DFT results

Hf4C2BiAs (space group P-6m2) by r2SCAN meta-GGA -> Bader partial charge averaged over Hf sites 1.74 e, Bader partial charge averaged over C sites -2.27 e, Bader partial charge averaged over Bi sites -0.93 e, Bader partial charge averaged over As sites -1.47 e
NpB2 (space group P6/mmm) by r2SCAN meta-GGA -> Bader partial charge averaged over Np sites 1.20 e, Bader partial charge averaged over B sites -0.60 e
TiSc (space group Pmmn) by r2SCAN meta-GGA -> Bader partial charge averaged over Sc sites 0.59 e, Bader partial charge averaged over Ti sites -0.59 e
AuSrGe (space group Pmmm) by r2SCAN meta-GGA -> Bader partial charge averaged over Sr sites 1.45 e, Bader partial charge averaged over Au sites -0.96 e, Bader partial charge averaged over Ge sites -0.48 e
Ga2PtNi3 (space group Cmmm) by r2SCAN meta-GGA -> Bader partial charge averaged over Ni sites -0.05 e, Bader partial charge averaged over Pt sites -0.88 e, Bader partial charge averaged over Ga sites 0.52 e
NiCo2 (space group Pnma) by r2SCAN meta-GGA -> Bader partial charge averaged over Co sites 0.09 e, Bader partial charge averaged over Ni sites -0.18 e
UCd2PbO6 (space group R-3) by r2SCAN meta-GGA -> Bader partial charge averaged over Pb sites 1.46 e, Bader partial charge averaged over Cd sites 1.31 e, Bader partial charge averaged over U sites 2.97 e, Bader partial charge averaged over O sites -1.17 e
MgScLa14 (space group P4/mmm) by r2SCAN meta-GGA -> Bader partial charge averaged over La sites 0.04 e, Bader partial charge averaged over Sc sites 0.11 e, Bader partial charge averaged over Mg sites -0.62 e